Relaxed structures from a DFT study of a neutral Te atom on Si's site in clean Si(001)-2×1, strained by +3.0% in its plane

They can include metastable forms and reference structures, such as a clean host or a free molecule. Learned potentials proposed many of the starting structures, and made any amorphous part.

A slab (H32Si223Te), relaxed in r2SCAN+rVV10 with the first 64 atoms held:
256
Lattice="15.836 0 0 0 15.836 0 0 0 30" pbc="T T F"
H 1.154 1.98 6
H 2.805 1.98 6
H 5.113 1.98 6
H 6.764 1.98 6
H 9.072 1.98 6
H 10.723 1.98 6
H 13.031 1.98 6
H 14.682 1.98 6
H 1.154 5.939 6
H 2.805 5.939 6
H 5.113 5.939 6
H 6.764 5.939 6
H 9.072 5.939 6
H 10.723 5.939 6
H 13.031 5.939 6
H 14.682 5.939 6
H 1.154 9.898 6
H 2.805 9.898 6
H 5.113 9.898 6
H 6.764 9.898 6
H 9.072 9.898 6
H 10.723 9.898 6
H 13.031 9.898 6
H 14.682 9.898 6
H 1.154 13.857 6
H 2.805 13.857 6
H 5.113 13.857 6
H 6.764 13.857 6
H 9.072 13.857 6
H 10.723 13.857 6
H 13.031 13.857 6
H 14.682 13.857 6
Si 0 1.98 6.942
Si 3.959 1.98 6.942
Si 7.918 1.98 6.942
Si 11.877 1.98 6.942
Si 0 5.939 6.942
Si 3.959 5.939 6.942
Si 7.918 5.939 6.942
Si 11.877 5.939 6.942
Si 0 9.898 6.942
Si 3.959 9.898 6.942
Si 7.918 9.898 6.942
Si 11.877 9.898 6.942
Si 0 13.857 6.942
Si 3.959 13.857 6.942
Si 7.918 13.857 6.942
Si 11.877 13.857 6.942
Si 0 0 8.273
Si 3.959 0 8.273
Si 7.918 0 8.273
Si 11.877 0 8.273
Si 0 3.959 8.273
Si 3.959 3.959 8.273
Si 7.918 3.959 8.273
Si 11.877 3.959 8.273
Si 0 7.918 8.273
Si 3.959 7.918 8.273
Si 7.918 7.918 8.273
Si 11.877 7.918 8.273
Si 0 11.877 8.273
Si 3.959 11.877 8.273
Si 7.918 11.877 8.273
Si 11.877 11.877 8.273
Si 1.979 0.001 9.597
Si 5.938 0 9.604
Si 9.897 0 9.596
Si 13.856 0 9.605
Si 1.98 3.959 9.597
Si 5.939 3.959 9.605
Si 9.898 3.959 9.597
Si 13.856 3.959 9.605
Si 1.979 7.918 9.597
Si 5.939 7.918 9.605
Si 9.897 7.918 9.597
Si 13.856 7.918 9.605
Si 1.98 11.876 9.597
Si 5.939 11.877 9.605
Si 9.898 11.877 9.596
Si 13.857 11.877 9.604
Si 1.979 1.981 10.923
Si 5.938 1.98 10.936
Si 9.897 1.98 10.922
Si 13.857 1.98 10.936
Si 1.98 5.938 10.922
Si 5.938 5.938 10.936
Si 9.897 5.938 10.921
Si 13.857 5.938 10.936
Si 1.98 9.896 10.923
Si 5.938 9.897 10.936
Si 9.898 9.897 10.922
Si 13.857 9.897 10.936
Si 1.98 13.856 10.918
Si 5.938 13.857 10.935
Si 9.897 13.856 10.92
Si 13.857 13.856 10.935
Si 0.008 1.98 12.258
Si 3.951 1.98 12.258
Si 7.927 1.979 12.257
Si 11.868 1.979 12.257
Si 0.008 5.938 12.257
Si 3.951 5.939 12.257
Si 7.927 5.938 12.257
Si 11.868 5.939 12.257
Si 0.008 9.897 12.258
Si 3.951 9.897 12.258
Si 7.927 9.898 12.257
Si 11.868 9.898 12.257
Si 0.01 13.857 12.253
Si 3.949 13.856 12.253
Si 7.926 13.856 12.254
Si 11.868 13.857 12.254
Si 11.869 -0.001 13.585
Si 0.009 3.96 13.588
Si 3.945 3.961 13.587
Si 7.926 3.958 13.586
Si 11.863 3.959 13.584
Si 0.014 7.916 13.586
Si 3.95 7.917 13.588
Si 7.932 7.918 13.584
Si 11.869 7.918 13.586
Si 0.012 11.879 13.583
Si 3.943 11.879 13.582
Si 7.926 11.878 13.585
Si 11.863 11.879 13.583
Si 0.015 15.834 13.582
Si 3.947 15.834 13.583
Si 7.932 15.834 13.583
Si 1.981 -0.001 14.941
Si 1.977 3.959 14.942
Si 5.936 3.958 14.89
Si 9.894 3.956 14.94
Si 13.85 3.959 14.888
Si 1.982 7.918 14.942
Si 5.945 7.918 14.888
Si 9.901 7.921 14.939
Si 13.859 7.919 14.89
Si 1.978 11.878 14.94
Si 5.933 11.882 14.884
Si 9.895 11.882 14.939
Si 13.855 11.884 14.881
Si 5.94 15.829 14.881
Si 9.9 15.831 14.939
Si 13.862 15.831 14.884
Si 5.928 1.97 16.193
Si 13.863 1.975 16.196
Si 5.94 5.939 16.21
Si 13.855 5.938 16.21
Si 5.932 9.902 16.196
Si 13.867 9.907 16.193
Si 5.939 13.857 16.208
Si 13.856 13.856 16.208
Si 1.978 1.98 16.281
Si 9.897 1.975 16.278
Si 1.979 5.939 16.282
Si 9.898 5.939 16.276
Si 1.981 9.897 16.281
Si 9.898 9.902 16.278
Si 1.979 13.856 16.28
Si 9.897 13.856 16.286
Si 3.998 1.974 17.57
Si 7.866 1.954 17.554
Si 11.925 1.957 17.558
Si 15.794 1.979 17.571
Si 4.001 5.94 17.574
Si 7.886 5.938 17.575
Si 11.909 5.939 17.574
Si 15.794 5.937 17.574
Si 4.001 9.898 17.571
Si 7.87 9.919 17.558
Si 11.929 9.923 17.554
Si 15.797 9.903 17.57
Si 3.999 13.859 17.57
Si 7.877 13.855 17.577
Si 11.918 13.858 17.577
Si 15.796 13.854 17.57
Si 3.991 -0.001 18.905
Si 7.842 3.935 18.872
Si 11.973 3.939 18.883
Si 4.032 3.957 18.893
Si 15.799 3.958 18.903
Si 3.996 7.919 18.903
Si 7.822 7.939 18.883
Si 11.952 7.943 18.872
Si 15.763 7.92 18.893
Si 4.036 11.879 18.894
Si 7.883 11.88 18.912
Si 11.948 11.883 18.912
Si 15.804 11.878 18.904
Si 7.847 15.83 18.913
Si 11.912 15.833 18.912
Si 15.759 15.834 18.894
Si 9.904 3.697 19.994
Si 9.891 8.18 19.995
Si 2.008 3.954 20.103
Si 1.951 7.923 20.102
Si 2.013 11.878 20.103
Si 9.919 11.906 20.124
Si 1.946 15.834 20.103
Si 9.876 15.807 20.125
Si 5.958 11.882 20.348
Si 13.836 15.831 20.348
Si 5.953 3.946 20.358
Si 13.883 3.946 20.366
Si 5.912 7.931 20.366
Si 13.841 7.931 20.358
Si 13.885 11.882 20.355
Si 5.909 15.831 20.355
Te 9.898 5.938 21.302
Si 1.978 1.976 21.393
Si 1.979 5.939 21.38
Si 1.981 9.9 21.393
Si 1.979 13.856 21.394
Si 9.897 13.857 21.42
Si 9.893 1.884 21.476
Si 9.901 9.994 21.476
Si 5.931 1.974 21.735
Si 13.86 1.963 21.734
Si 5.914 5.932 21.725
Si 13.881 5.945 21.725
Si 5.934 9.914 21.734
Si 13.864 9.903 21.735
Si 5.938 13.852 21.732
Si 13.856 13.861 21.732
Si 0.133 1.875 22.921
Si 11.769 2.044 22.942
Si 3.822 2.074 22.918
Si 3.81 5.841 22.919
Si 0.149 6.037 22.919
Si 0.137 9.803 22.919
Si 8.025 9.833 22.942
Si 3.826 10.002 22.922
Si 3.828 13.759 22.917
Si 11.754 13.768 22.921
Si 8.04 13.945 22.922
Si 0.131 13.954 22.917
Si 8.021 1.88 22.951
Si 11.774 9.996 22.95
Si 11.857 5.869 23.082
Si 7.938 6.007 23.082
Si 8.923 3.923 23.607
Si 1.007 3.951 23.623
Si 2.952 7.926 23.624
Si 10.872 7.953 23.606
Si 1.01 11.88 23.625
Si 8.921 11.889 23.592
Si 2.95 15.832 23.624
Si 10.872 15.824 23.592
Si 11.156 3.93 24.311
Si 3.229 3.956 24.277
Si 0.73 7.921 24.279
Si 8.639 7.946 24.31
Si 3.231 11.882 24.279
Si 11.146 11.891 24.286
Si 0.728 15.831 24.277
Si 8.649 15.822 24.29

A slab (H32Si223Te), relaxed in r2SCAN+rVV10 with the first 64 atoms held:
256
Lattice="15.836 0 0 0 15.836 0 0 0 30" pbc="T T F"
H 1.154 1.98 6
H 2.805 1.98 6
H 5.113 1.98 6
H 6.764 1.98 6
H 9.072 1.98 6
H 10.723 1.98 6
H 13.031 1.98 6
H 14.682 1.98 6
H 1.154 5.939 6
H 2.805 5.939 6
H 5.113 5.939 6
H 6.764 5.939 6
H 9.072 5.939 6
H 10.723 5.939 6
H 13.031 5.939 6
H 14.682 5.939 6
H 1.154 9.898 6
H 2.805 9.898 6
H 5.113 9.898 6
H 6.764 9.898 6
H 9.072 9.898 6
H 10.723 9.898 6
H 13.031 9.898 6
H 14.682 9.898 6
H 1.154 13.857 6
H 2.805 13.857 6
H 5.113 13.857 6
H 6.764 13.857 6
H 9.072 13.857 6
H 10.723 13.857 6
H 13.031 13.857 6
H 14.682 13.857 6
Si 0 1.98 6.942
Si 3.959 1.98 6.942
Si 7.918 1.98 6.942
Si 11.877 1.98 6.942
Si 0 5.939 6.942
Si 3.959 5.939 6.942
Si 7.918 5.939 6.942
Si 11.877 5.939 6.942
Si 0 9.898 6.942
Si 3.959 9.898 6.942
Si 7.918 9.898 6.942
Si 11.877 9.898 6.942
Si 0 13.857 6.942
Si 3.959 13.857 6.942
Si 7.918 13.857 6.942
Si 11.877 13.857 6.942
Si 0 0 8.273
Si 3.959 0 8.273
Si 7.918 0 8.273
Si 11.877 0 8.273
Si 0 3.959 8.273
Si 3.959 3.959 8.273
Si 7.918 3.959 8.273
Si 11.877 3.959 8.273
Si 0 7.918 8.273
Si 3.959 7.918 8.273
Si 7.918 7.918 8.273
Si 11.877 7.918 8.273
Si 0 11.877 8.273
Si 3.959 11.877 8.273
Si 7.918 11.877 8.273
Si 11.877 11.877 8.273
Si 1.98 0.001 9.597
Si 5.939 0 9.605
Si 9.898 0 9.597
Si 13.857 0 9.604
Si 1.979 3.959 9.597
Si 5.939 3.959 9.605
Si 9.897 3.959 9.597
Si 13.856 3.959 9.605
Si 1.98 7.918 9.597
Si 5.939 7.918 9.605
Si 9.898 7.918 9.597
Si 13.856 7.918 9.605
Si 1.979 11.876 9.597
Si 5.938 11.877 9.604
Si 9.897 11.877 9.597
Si 13.856 11.877 9.605
Si 1.98 1.981 10.923
Si 5.938 1.98 10.936
Si 9.898 1.98 10.922
Si 13.857 1.98 10.936
Si 1.979 5.938 10.922
Si 5.938 5.939 10.936
Si 9.898 5.938 10.922
Si 13.857 5.938 10.936
Si 1.979 9.896 10.923
Si 5.938 9.897 10.936
Si 9.897 9.897 10.922
Si 13.857 9.897 10.936
Si 1.98 13.856 10.918
Si 5.938 13.856 10.935
Si 9.898 13.856 10.92
Si 13.857 13.857 10.935
Si 0.008 1.979 12.258
Si 3.951 1.981 12.258
Si 7.926 1.978 12.257
Si 11.869 1.979 12.257
Si 0.008 5.938 12.257
Si 3.951 5.939 12.257
Si 7.927 5.939 12.257
Si 11.868 5.938 12.257
Si 0.008 9.896 12.258
Si 3.951 9.898 12.258
Si 7.926 9.898 12.257
Si 11.869 9.899 12.257
Si 0.011 13.856 12.253
Si 3.948 13.857 12.253
Si 7.926 13.857 12.255
Si 11.869 13.856 12.255
Si 3.943 -0.001 13.583
Si 11.863 -0.001 13.583
Si 0.014 3.96 13.587
Si 3.95 3.961 13.588
Si 7.932 3.959 13.584
Si 11.869 3.959 13.586
Si 0.009 7.916 13.588
Si 3.945 7.917 13.586
Si 7.926 7.918 13.586
Si 11.863 7.918 13.584
Si 0.016 11.878 13.583
Si 3.947 11.88 13.583
Si 7.932 11.878 13.583
Si 11.869 11.878 13.585
Si 0.012 15.833 13.583
Si 7.926 15.834 13.585
Si 1.978 0 14.941
Si 1.982 3.959 14.942
Si 5.945 3.959 14.888
Si 9.901 3.956 14.939
Si 13.859 3.958 14.89
Si 1.977 7.918 14.942
Si 5.936 7.919 14.89
Si 9.894 7.921 14.939
Si 13.85 7.917 14.888
Si 1.981 11.877 14.941
Si 5.94 11.885 14.881
Si 9.9 11.881 14.938
Si 13.863 11.882 14.884
Si 5.932 15.831 14.884
Si 9.895 15.831 14.939
Si 13.855 15.828 14.881
Si 5.931 1.975 16.196
Si 13.867 1.97 16.194
Si 5.939 5.938 16.209
Si 13.855 5.939 16.21
Si 5.928 9.907 16.194
Si 13.864 9.902 16.196
Si 5.939 13.857 16.207
Si 13.856 13.857 16.208
Si 1.981 1.98 16.281
Si 9.898 1.975 16.277
Si 1.979 5.939 16.283
Si 9.897 5.939 16.276
Si 1.978 9.897 16.281
Si 9.897 9.902 16.277
Si 1.98 13.856 16.281
Si 9.898 13.856 16.286
Si 4.001 1.978 17.572
Si 7.87 1.958 17.558
Si 11.929 1.954 17.554
Si 15.797 1.974 17.571
Si 4.001 5.937 17.574
Si 7.886 5.939 17.573
Si 11.909 5.938 17.574
Si 15.794 5.94 17.574
Si 3.998 9.903 17.571
Si 7.866 9.923 17.554
Si 11.925 9.919 17.558
Si 15.794 9.898 17.572
Si 3.999 13.854 17.571
Si 7.878 13.859 17.576
Si 11.917 13.855 17.577
Si 15.796 13.859 17.571
Si 15.803 -0.001 18.905
Si 7.823 3.94 18.882
Si 11.952 3.934 18.871
Si 3.996 3.958 18.903
Si 15.762 3.957 18.894
Si 4.033 7.92 18.894
Si 7.843 7.943 18.871
Si 11.973 7.937 18.882
Si 15.799 7.919 18.904
Si 3.992 11.878 18.905
Si 7.847 11.883 18.912
Si 11.912 11.88 18.911
Si 15.76 11.879 18.895
Si 4.035 15.834 18.895
Si 7.883 15.833 18.911
Si 11.947 15.83 18.913
Si 9.89 3.696 19.994
Si 9.905 8.182 19.993
Si 1.951 3.955 20.103
Si 2.008 7.922 20.104
Si 1.947 11.879 20.103
Si 9.876 11.907 20.123
Si 2.012 15.834 20.104
Si 9.919 15.806 20.125
Si 13.836 11.882 20.348
Si 5.959 15.83 20.349
Si 5.913 3.947 20.365
Si 13.841 3.947 20.358
Si 5.955 7.93 20.359
Si 13.882 7.93 20.366
Si 5.911 11.882 20.355
Si 13.884 15.831 20.355
Te 9.898 5.939 21.3
Si 1.981 1.977 21.393
Si 1.98 5.938 21.383
Si 1.979 9.901 21.393
Si 1.98 13.856 21.396
Si 9.897 13.856 21.42
Si 9.901 1.884 21.475
Si 9.894 9.995 21.474
Si 5.936 1.964 21.734
Si 13.862 1.974 21.735
Si 5.915 5.944 21.725
Si 13.881 5.933 21.726
Si 5.934 9.903 21.735
Si 13.859 9.913 21.734
Si 5.941 13.86 21.732
Si 13.855 13.853 21.732
Si 3.827 1.88 22.919
Si 8.027 2.045 22.943
Si 0.136 2.073 22.918
Si 0.147 5.84 22.921
Si 3.813 6.036 22.921
Si 3.824 9.804 22.918
Si 11.768 9.833 22.943
Si 0.133 9.997 22.919
Si 0.129 13.759 22.916
Si 8.042 13.766 22.923
Si 11.753 13.945 22.923
Si 3.83 13.953 22.916
Si 11.772 1.88 22.951
Si 8.024 9.998 22.951
Si 7.94 5.866 23.081
Si 11.856 6.008 23.081
Si 10.871 3.924 23.608
Si 2.953 3.954 23.628
Si 1.007 7.923 23.627
Si 8.926 7.953 23.602
Si 2.953 11.881 23.627
Si 10.872 11.89 23.594
Si 1.007 15.832 23.625
Si 8.923 15.823 23.591
Si 8.639 3.929 24.314
Si 0.728 3.954 24.277
Si 3.231 7.923 24.277
Si 11.156 7.947 24.312
Si 0.728 11.879 24.272
Si 8.649 11.89 24.294
Si 3.23 15.834 24.271
Si 11.146 15.822 24.29

A slab (H32Si223Te), relaxed in r2SCAN+rVV10 with the first 64 atoms held:
256
Lattice="15.836 0 0 0 15.836 0 0 0 30" pbc="T T F"
H 1.154 1.98 6
H 2.805 1.98 6
H 5.113 1.98 6
H 6.764 1.98 6
H 9.072 1.98 6
H 10.723 1.98 6
H 13.031 1.98 6
H 14.682 1.98 6
H 1.154 5.939 6
H 2.805 5.939 6
H 5.113 5.939 6
H 6.764 5.939 6
H 9.072 5.939 6
H 10.723 5.939 6
H 13.031 5.939 6
H 14.682 5.939 6
H 1.154 9.898 6
H 2.805 9.898 6
H 5.113 9.898 6
H 6.764 9.898 6
H 9.072 9.898 6
H 10.723 9.898 6
H 13.031 9.898 6
H 14.682 9.898 6
H 1.154 13.857 6
H 2.805 13.857 6
H 5.113 13.857 6
H 6.764 13.857 6
H 9.072 13.857 6
H 10.723 13.857 6
H 13.031 13.857 6
H 14.682 13.857 6
Si 0 1.98 6.942
Si 3.959 1.98 6.942
Si 7.918 1.98 6.942
Si 11.877 1.98 6.942
Si 0 5.939 6.942
Si 3.959 5.939 6.942
Si 7.918 5.939 6.942
Si 11.877 5.939 6.942
Si 0 9.898 6.942
Si 3.959 9.898 6.942
Si 7.918 9.898 6.942
Si 11.877 9.898 6.942
Si 0 13.857 6.942
Si 3.959 13.857 6.942
Si 7.918 13.857 6.942
Si 11.877 13.857 6.942
Si 0 0 8.273
Si 3.959 0 8.273
Si 7.918 0 8.273
Si 11.877 0 8.273
Si 0 3.959 8.273
Si 3.959 3.959 8.273
Si 7.918 3.959 8.273
Si 11.877 3.959 8.273
Si 0 7.918 8.273
Si 3.959 7.918 8.273
Si 7.918 7.918 8.273
Si 11.877 7.918 8.273
Si 0 11.877 8.273
Si 3.959 11.877 8.273
Si 7.918 11.877 8.273
Si 11.877 11.877 8.273
Si 1.979 0 9.597
Si 5.938 0 9.604
Si 9.897 0 9.597
Si 13.857 0 9.603
Si 1.98 3.958 9.597
Si 5.938 3.958 9.604
Si 9.898 3.958 9.597
Si 13.857 3.958 9.604
Si 1.979 7.918 9.597
Si 5.938 7.918 9.604
Si 9.897 7.918 9.597
Si 13.856 7.918 9.604
Si 1.98 11.878 9.597
Si 5.939 11.878 9.605
Si 9.898 11.877 9.597
Si 13.856 11.877 9.604
Si 1.979 1.979 10.923
Si 5.938 1.979 10.936
Si 9.898 1.979 10.923
Si 13.857 1.978 10.935
Si 1.978 5.938 10.922
Si 5.938 5.938 10.935
Si 9.899 5.938 10.922
Si 13.857 5.938 10.935
Si 1.978 9.898 10.922
Si 5.938 9.898 10.935
Si 9.899 9.898 10.922
Si 13.856 9.898 10.935
Si 1.979 13.857 10.923
Si 5.938 13.857 10.936
Si 9.898 13.856 10.923
Si 13.857 13.858 10.935
Si 0.007 1.977 12.257
Si 3.95 1.977 12.257
Si 7.926 1.978 12.257
Si 11.87 1.977 12.257
Si 0.007 5.937 12.257
Si 3.95 5.937 12.255
Si 7.927 5.936 12.255
Si 11.87 5.938 12.257
Si 0.007 9.898 12.257
Si 3.95 9.899 12.255
Si 7.927 9.899 12.255
Si 11.87 9.898 12.257
Si 0.007 13.858 12.257
Si 3.95 13.859 12.257
Si 7.926 13.858 12.257
Si 11.87 13.859 12.257
Si 0.012 0 13.588
Si 3.949 0 13.59
Si 7.932 -0.001 13.587
Si 11.869 0 13.589
Si 0.004 3.957 13.585
Si 3.943 3.958 13.583
Si 7.928 3.958 13.585
Si 11.869 3.958 13.583
Si 0.009 7.918 13.584
Si 3.947 7.918 13.582
Si 7.936 7.918 13.58
Si 11.873 7.918 13.586
Si 0.003 11.878 13.585
Si 3.942 11.879 13.583
Si 7.928 11.877 13.585
Si 11.868 11.879 13.583
Si 1.981 0 14.943
Si 5.943 0 14.89
Si 9.9 0 14.942
Si 13.86 0 14.893
Si 1.972 3.949 14.935
Si 9.899 3.949 14.934
Si 5.933 3.95 14.885
Si 13.853 3.957 14.894
Si 1.979 7.918 14.937
Si 5.943 7.918 14.878
Si 9.902 7.918 14.937
Si 13.861 7.918 14.895
Si 1.972 11.887 14.935
Si 5.933 11.886 14.885
Si 9.899 11.887 14.934
Si 13.853 11.879 14.894
Si 5.937 1.977 16.211
Si 13.855 1.978 16.212
Si 5.937 5.939 16.191
Si 13.858 5.938 16.212
Si 5.937 9.897 16.19
Si 13.857 9.898 16.211
Si 5.938 13.859 16.212
Si 13.855 13.858 16.213
Si 1.974 1.977 16.286
Si 9.9 1.977 16.285
Si 1.957 5.932 16.269
Si 9.919 5.931 16.268
Si 1.957 9.904 16.269
Si 9.919 9.905 16.268
Si 1.974 13.858 16.286
Si 9.9 13.859 16.285
Si 3.991 5.891 17.543
Si 7.885 5.887 17.541
Si 3.991 9.943 17.543
Si 7.885 9.951 17.541
Si 3.997 1.969 17.573
Si 7.878 1.973 17.573
Si 11.917 1.975 17.579
Si 15.793 1.978 17.579
Si 11.922 5.934 17.584
Si 15.792 5.934 17.587
Si 11.922 9.901 17.584
Si 15.792 9.902 17.587
Si 3.997 13.866 17.573
Si 7.879 13.864 17.573
Si 11.917 13.859 17.579
Si 15.793 13.858 17.58
Si 8.065 7.919 18.742
Si 3.778 7.917 18.754
Si 3.985 0 18.917
Si 7.849 0.001 18.91
Si 11.908 0 18.911
Si 15.764 0 18.909
Si 4.014 3.941 18.913
Si 7.9 3.941 18.919
Si 11.949 3.954 18.908
Si 15.796 3.954 18.912
Si 11.937 7.918 18.906
Si 15.753 7.919 18.911
Si 4.013 11.894 18.913
Si 7.9 11.895 18.919
Si 11.949 11.881 18.908
Si 15.796 11.882 18.912
Si 1.949 0 20.129
Si 9.872 0 20.122
Si 1.994 3.942 20.125
Si 9.931 3.946 20.132
Si 1.994 11.891 20.125
Si 9.931 11.89 20.132
Si 1.908 7.918 20.182
Si 9.929 7.919 20.157
Si 5.961 3.898 20.34
Si 5.961 11.939 20.34
Si 5.914 0.001 20.351
Si 13.832 0 20.351
Si 13.876 3.955 20.359
Te 5.916 7.918 20.383
Si 13.837 7.918 20.369
Si 13.876 11.881 20.358
Si 1.976 1.972 21.419
Si 9.896 1.969 21.42
Si 1.982 5.905 21.423
Si 9.898 5.919 21.415
Si 1.984 9.929 21.426
Si 9.898 9.917 21.416
Si 1.976 13.862 21.418
Si 9.895 13.867 21.419
Si 13.853 1.974 21.73
Si 13.852 5.934 21.735
Si 13.852 9.903 21.735
Si 13.853 13.861 21.73
Si 5.933 1.952 21.756
Si 5.932 13.885 21.756
Si 5.949 5.696 21.92
Si 5.95 10.143 21.921
Si 0.118 1.884 22.924
Si 8.049 1.873 22.935
Si 3.82 2.068 22.935
Si 11.752 2.064 22.925
Si 11.745 5.852 22.934
Si 0.125 6.001 22.927
Si 0.124 9.836 22.928
Si 11.745 9.987 22.935
Si 3.82 13.769 22.935
Si 11.751 13.775 22.924
Si 0.118 13.951 22.923
Si 8.048 13.963 22.935
Si 3.79 5.808 22.981
Si 8.094 6.015 22.972
Si 8.094 9.82 22.974
Si 3.792 10.029 22.984
Si 2.944 0.001 23.609
Si 10.868 0.002 23.613
Si 0.993 3.938 23.629
Si 8.938 3.928 23.635
Si 2.999 7.919 23.63
Si 10.869 7.92 23.625
Si 0.991 11.897 23.631
Si 8.936 11.908 23.637
Si 0.763 7.918 24.221
Si 0.718 -0.001 24.278
Si 8.643 0 24.31
Si 3.22 3.921 24.348
Si 11.168 3.953 24.286
Si 8.637 7.918 24.341
Si 11.167 11.887 24.285
Si 3.22 11.917 24.35
